Computed values

PtHg2 (P4/mmm), (110) surface, ending in half a plane of Hg over Pt by DFT-r2SCAN → surface energy per unit area 0.81 J m⁻²
NiTmGe (Pnma, #62), (101) surface, terminated by Tm2NiGe over NiGe by DFT-r2SCAN → surface energy per unit area 1.30 J m⁻²
SnLi2TeO6 (Pnn2, #34), (100) surface, terminated by O over 2 O by DFT-r2SCAN → surface energy per unit area 1.09 J m⁻²
GaInZn3O6 (R3m, #160), (11-20) surface, terminated by GaInZn3O6 over GaInZn3O6 by DFT-r2SCAN → surface energy per unit area 1.19 J m⁻²
Ga3ScN4 (Cm, #8), (010) surface, terminated by Ga3ScN4 over Ga3ScN4 by DFT-r2SCAN → surface energy per unit area 1.59 J m⁻²
ZnCaSrSb2 (Cmc2_1, #36), (010) surface, terminated by Sr over Sb by r2SCAN+rVV10 → surface energy per unit area 0.80 J m⁻²
ZrCu2Te3 (C2/m, #12), (010) surface, terminated by ZrCu2Te3 over ZrCu2Te3 by r2SCAN+rVV10 → surface energy per unit area 0.66 J m⁻²
NiZn2O4 (Imma, #74), (101) surface, terminated by a half layer of Zn over Zn and 4 O by DFT-r2SCAN → surface energy per unit area 1.25 J m⁻²
AgSnO(AsO4) (C2/c), (100) surface, ending in O over O and AgSnOAs by DFT-r2SCAN → surface energy per unit area 0.62 J m⁻²
V5SiC2 (I4/mcm, #140), (102) surface, terminated by C over V by DFT-r2SCAN → surface energy per unit area 2.98 J m⁻²
Bi2Ba2O2S3 (C2/m, #12), (010) surface, terminated by Bi2Ba2O2S3 over Bi2Ba2O2S3 by r2SCAN+rVV10 → surface energy per unit area 0.86 J m⁻²
Ga2Au3Ag2 (C2/m, #12), (101) surface, terminated by Ga over AgAu by DFT-r2SCAN → surface energy per unit area 0.90 J m⁻²
PdNiF6 (R-3, #148), (0001) surface, terminated by a half layer of Ni over 3 F by r2SCAN+U → surface energy per unit area 0.74 J m⁻²
HfCu2Ba2Se5 (C2/m, #12), (010) surface, terminated by HfCu2Ba2Se5 over HfCu2Ba2Se5 by r2SCAN+rVV10 → surface energy per unit area 0.65 J m⁻²
Zr2Y3N4 (P-3m1, #164), (0001) surface, terminated by Y over N and Zr by r2SCAN+rVV10 → surface energy per unit area 1.32 J m⁻²
ZrBa2F8 (Pnma, #62), (100) surface, terminated by Ba over 2 F by DFT-r2SCAN → surface energy per unit area 0.42 J m⁻²
Sr3Al3NbSi2O14 (P321), (10-10) surface, ending in O over Sr by DFT-r2SCAN → surface energy per unit area 1.08 J m⁻²
AgMo6Te6 (C2/m), (20-1) surface, ending in Te over Te and Mo by r2SCAN+rVV10 → surface energy per unit area 0.19 J m⁻²
CaAs (P-62m), (10-10) surface, ending in Ca over 2 As, Ca and Ca2As2 by r2SCAN+rVV10 → surface energy per unit area 1.13 J m⁻²
Al8Fe2La (Pbam, #55), (110) surface, terminated by a half layer of Al over Al by DFT-r2SCAN → surface energy per unit area 1.53 J m⁻²
Li3AuS2 (Ibam), (011) surface, ending in half a plane of Li over S by DFT-r2SCAN → surface energy per unit area 0.60 J m⁻²
Ta7LaO19 (P-6c2, #188), (0001) surface, terminated by a half layer of O over O by DFT-r2SCAN → surface energy per unit area 1.72 J m⁻²
Ir4TbB4 (P4_2/n, #86), (100) surface, terminated by a half layer of Tb over Ir by DFT-r2SCAN → surface energy per unit area 1.80 J m⁻²
NaMo3Se3 (P63/m), (10-10) surface, ending in Se over Na by DFT-r2SCAN → surface energy per unit area 0.15 J m⁻²